{"compound": "amorphous oxide of In and Ga in the atomic ratio 1:1", "system": "O atom (bonded to 1 In and 2 Ga at 1.88 to 2.18 Å), no defects, quench #2", "method": "r²SCAN", "remark": "such values missed their lab check; a learned potential made the glass", "electric quadrupole coupling constant C_Q of the O-17 nucleus [MHz]": 4.56, "quadrupolar asymmetry": 0.47}